Calculated properties

We ran r2SCAN on Ca2Pd2Si in Fdd2 and found that its ω_p is 2.01 eV, its v_F,rms is 3.48 ×10⁵ m/s, its bulk resistivity × electron mean free path is 47.7 ×10⁻¹⁶ Ω m², its ω_p,min is 1.22 eV, its Drude plasma energy (maximum over directions) is 2.52 eV and its figure of merit ρλ along the optimal transport axis is 33.4 ×10⁻¹⁶ Ω m².